DFT results

## a single Ru adatom on Cu(111) with Si in a quarter of its top layer
DFT (PBEsol) results
remark: not checked against measurements; functionals disagree on its spin; the added element's arrangement is assumed
hopping barrier along the easiest diffusion direction: 1.436 eV
surface exchange barrier: 1.068 eV

## TiO2 in the anatase structure with Ti-site substitution of 2 Ge per 8 f.u., one special quasirandom structure, stress-free, space group C2/m, axes of the ideal anatase cell ordered a ≤ b
r2SCAN+rVV10 results
remark: this method missed its lab check
frequency of the a-polarised soft phonon: 192 cm-1
soft TO mode frequency for E ∥ b: 210 cm-1
frequency of the c-polarised soft phonon: 324 cm-1
fraction of the a-axis ionic permittivity due to the soft mode: 0.19
soft-mode dielectric strength normalised to the sum over all polar phonons (E ∥ b): 0.13
soft-mode fraction of the ionic dielectric tensor component ε_ion,cc: 0.12

## zinc-blende ZnS(110), with one H2S for each top Zn, a third of them split into SH and H, reaction S-H* + HfCl4 → S-HfCl3* + HCl (first ligand exchange), 1.22 nm² cell
r2SCAN+rVV10 results
remark: this method missed its lab check on barriers
ΔE‡ (from the adsorbed state): 0.74 eV
ΔE‡ measured from the infinitely separated reactants: -0.33 eV
E_a,rev (from adsorbed products): 0.02 eV
overall energy barrier including desorption (largest rise from any state to a later one): 0.99 eV

## clean Si(111)-2×2 with adatoms, band of the rock of CH3 bonded to Si (mixed with the wag of SiH2 bonded to C and Si; 2 modes per cell) at the reacting site after the step SiH3CH3(g) → SiH2CH3* + H* (at an adatom and the nearest rest atom (bare Si and bare Si)), 1.5 nm² surface cell
DFT (PBEsol) results
remark: not checked against measurements; the product may have lower forms
IR intensity per cell with the field normal to the surface: 69 km/mol

## aqueous Si-O scission with F⁻ as the etching species (Si(OH)F2-OSiH3 cluster for SiO2), 1 further explicit water, etchant at 1 mol/L, associative path
ωB97M-V/SMD//B3LYP-D4 results
remark: this method missed its lab check; with so few waters the separated reactants lie too high, so the etchant seems too reactive
gas-phase electronic contribution to the activation free energy at 25 °C: 58.0 kJ/mol
solvation part of ΔG_act (continuum model, T = 25 °C): 32.7 kJ/mol
vibrational zero-point term in the activation Gibbs energy at T = 25 °C: -7.1 kJ/mol
thermal enthalpy contribution to the Gibbs free energy of activation at 25 °C: -0.1 kJ/mol
-TΔS term in the Gibbs free energy barrier at 25 °C: -2.7 kJ/mol

## β-Si3N4, complex of carbon substituting for nitrogen and the hydrogen interstitial (C_N–H_i), charge -1, spin 1/2, on the N site with 3 Si at a mean 1.74 Å, about Cs symmetry, nucleus: C with 1 H at 1.11 Å and 3 Si at 1.82 Å, part of the defect, 3.66 Å from the atom with the most spin
DD-PBE0 on HSE06 geometries results
remark: this charge is never the stable one
¹³C Fermi contact term a: -0.10 MHz
dipolar ¹³C hyperfine coupling constant T (A∥ = a_iso + 2T): 0.40 MHz
spin-up minus spin-down electron count in the atom's Voronoi cell: 0.019 electrons

## amorphous HfO2 film with TiN(001) top and bottom electrodes and 5.2 × 10¹⁴ cm⁻² of extra oxygen, Ti atom (bonded to 1 F at 1.92 Å and 5 N at 2.08 to 2.17 Å; bonded to the added F; in the electrode's outer plane) at F on O's site (1.9 Å into the amorphous HfO2 from the electrode's outer plane) in a stack
r2SCAN ΔSCF results
remark: atoms' shifts narrowly missed their lab check; one small model of the interface; the stack has a lower, rebuilt form
XPS binding energy of Ti 2p3/2 with respect to the Fermi level, calibrated to a single experimental line: 455.97 eV
Ti 2p CLS vs. the average BE in the defect-free electrode interior: 0.92 eV

## gas-phase dissociative electron attachment e⁻ + ZrCl(OEt) → Zr(OEt) + Cl⁻
PBE0-D3(BJ)//ωB97X-D3(BJ) results
remark: not checked against measurements; a ground state's spin is unsure
thermodynamic threshold energy at 0 K: 1.80 eV

## bare (001) surface of C54-TiSi2, surface Ti atom (bonded to 8 Si, and to O of the adsorbate; level with the adsorbate-free surface's top heavy atom) beside intact adsorbed H2O2, areal coverage of 0.64 per square nanometer
r2SCAN ΔSCF on r2SCAN+rVV10 geometries results
remark: its lab check passed, but had no case like this; the thin slab distorts; the surface is metastable, as it has a lower form; at best metastable, as a reacted form is lower
Ti 2p3/2 core-level shift with respect to the substrate line: 0.61 eV
initial-state contribution to the Ti 2p3/2 core-level shift relative to the substrate peak: 0.95 eV
final-state contribution to the Ti 2p3/2 core-level shift relative to the substrate peak: -0.34 eV

## dissociation of an isolated MoOFCl molecule into MoOF and Cl⁻ upon capture of a free electron
CCSD(T)//ωB97X-D3(BJ) results
remark: not checked against measurements; some of this molecule's thresholds have a large triples correction
thermodynamic threshold energy at 0 K: 0.76 eV

## reaction H2* → 2 H* on Si-terminated CoSi2(111) precovered with 8.1 Cl per nm², supercell area of 1.12 nm²
rev-vdW-DF2 results
remark: this method missed its lab check on clean surfaces' barriers; the surface itself rearranges; DFT didn't follow the whole path
activation barrier relative to the adsorbed reactant: 1.04 eV
E_a of the reverse step, with the products adsorbed apart as the reference: 1.37 eV
energy of the activated complex relative to the reactant in the gas phase: 1.00 eV

## W(CH3)Br(a) → WBr(a) + CH3(a) on the tungsten (110) surface
harmonic transition-state theory on RPBE//rev-vdW-DF2 results
base-10 logarithm of the forward reaction rate constant in s⁻¹ at 200 °C: 2.9
base-10 logarithm of the forward reaction rate constant in s⁻¹ at 300 °C: 4.6
base-10 logarithm of the forward reaction rate constant in s⁻¹ at 400 °C: 5.9
log10 of the reverse reaction rate per site in s⁻¹ at unit coverages and 300 °C: 4.6

## gaseous Et2O⁺, doublet, cation of: diethyl ether
ωB97X-D3(BJ) results
least positive CH3 fragment charge (Hirshfeld): 0.14 e
maximum Hirshfeld group charge q_max(CH3): 0.15 e
least positive CH2 fragment charge (Hirshfeld): 0.28 e
maximum Hirshfeld group charge q_max(CH2): 0.32 e
Hirshfeld charge on O: 0.11 e
lowest CH3 group spin population (Hirshfeld): 0.01

## single N-for-O substitution in amorphous-phase InGaZnO4, O site, original bond lengths 1.83 Å (Ga), 1.93 Å (Zn), 1.96 Å (Zn)
DFT (r2SCAN) results
remark: a learned potential made the glass; not checked against measurements, and a related check on crystals missed; one site in one model; includes a lasting rearrangement of the glass
E(1+/1−) - E_VBM: 0.58 eV

## N2O adsorbed on a free monolayer of MoS2, with one top S in 16 missing, coverage 0.72 per nm², intact
r2SCAN+rVV10 results
remark: at best metastable, as a reacted form is lower in r2SCAN+rVV10
E_def,surf: 0.09 eV
adsorbate strain energy (distortion/interaction analysis): 4.98 eV
adsorbate-surface interaction energy relative to the deformed fragments: -7.00 eV
nonlocal dispersion contribution to the adsorption energy: -0.31 eV
change in zero-point vibrational energy on adsorption: -0.01 eV
ω_max of the adsorbate (harmonic): 1652 cm-1

## aq. reaction producing H2O + GeHF2(OSiH3) from H2O2 + GeHF2(SiH3), 1 M undissociated species in pure water, implicit solvent only
ωB97M-V/C-PCM//B3LYP-D4 results
remark: checked against only a few measurements
free energy of reaction ΔG_r (T = 25 °C): -439.5 kJ/mol

## monoclinic P21/c HfO2 with 6.25% cation-site Sm doping and 1.56% of O sites vacant for charge compensation, unstressed, disorder represented by a single Hf30Sm2O63 quasirandom cell
r2SCAN+rVV10 results
average dynamical charge of Sm, Born (transverse): 3.99 e
average dynamical charge of Hf, Born (transverse): 5.11 e
average dynamical charge of O, Born (transverse): -2.56 e

## Pt(100) substrate with a pseudomorphic Ta coating
r2SCAN+rVV10 results
remark: this method missed its lab check on wetting
energy change per atom on transferring metal from its unstrained bulk to monolayer 1 (negative when it wets): -0.30 eV
difference in surface energy between the 1 ML-covered and clean substrate, film atoms referenced to the bulk metal: -0.61 J m⁻²
monolayer binding energy per adatom, relative to atoms in vacuum, for the first ML (> 0 if bound): 8.60 eV
energy change per atom on swapping the first monolayer with the substrate's outermost layer: -1.86 eV

## NH3(ads) → NH2(ads) + H(ads) on acetylacetonate-covered Ru(0001) (1.9 ligands/nm²), 1.59 nm² cell, acac: acetylacetonate
harmonic transition-state theory on r2SCAN+rVV10//rev-vdW-DF2 results
remark: the same calculation in rev-vdW-DF2 missed its lab check on clean surfaces' barriers; the barrier may be too high, as the path starts above the reactants' lowest state
base-10 logarithm of the forward reaction rate constant in s⁻¹ at 200 °C: -2.9
base-10 logarithm of the forward reaction rate constant in s⁻¹ at 300 °C: 0.1
base-10 logarithm of the forward reaction rate constant in s⁻¹ at 400 °C: 2.2
log10 of the reverse reaction rate per site in s⁻¹ at unit coverages and 300 °C: 1.0

## the reaction cyclo[C(CHC)CHCHCHCH]* → CHCHCHCHCCHC* on Ir(111)
rev-vdW-DF2 results
remark: this method missed its lab check
activation barrier relative to the adsorbed reactant: 1.24 eV

## gas-phase ligand exchange SiH(N(CH3)2)3 + AlH3 → SiH2(N(CH3)2)2 + AlH2(N(CH3)2)
transition-state theory with Eckart tunneling on PW6B95-D3(BJ)//ωB97X-D3(BJ) results
remark: not checked against measurements; overstated, as the saddle lies below the reactants
common logarithm of the high-pressure limiting rate coefficient in cm³ molecule⁻¹ s⁻¹ at 100 °C: -9.4
common logarithm of the high-pressure limiting rate coefficient in cm³ molecule⁻¹ s⁻¹ at 200 °C: -9.3
common logarithm of the high-pressure limiting rate coefficient in cm³ molecule⁻¹ s⁻¹ at 300 °C: -9.5
common logarithm of the high-pressure limiting rate coefficient in cm³ molecule⁻¹ s⁻¹ at 400 °C: -10.0

## C_i at the Σ5 (310)[001] STGB of CsCl-type NiAl, 1 solute atom per 0.78 nm²
RPBE results
remark: not checked against measurements
Rice-Wang change in work of separation per solute atom, solute left in its as-cleaved position (negative if embrittling): -0.25 eV

## single cesium adatom on suspended monolayer PtSe2 (1T polytype) without defects
rev-vdW-DF2 on r2SCAN+rVV10 geometries results
remark: the same calculation in r2SCAN+rVV10 missed its lab check; may not be converged
saddle-point energy for permeation relative to the free atom: 3.68 eV

## amorphous HfO2 at zero adsorbate coverage, etch step (*Br)2(*O)2HfBr2 → the surface without it + HfBr4(g) (HfBr4 leaving; once the site has reacted with 4 HBr), 1.19 nm² supercell
ωB97M-V//r2SCAN+rVV10 results
remark: not checked against measurements; one patch of a glass that a learned potential made; other bonds change too
energy of reaction with the products at infinite separation: 2.57 eV
E_des of the gaseous product: 2.17 eV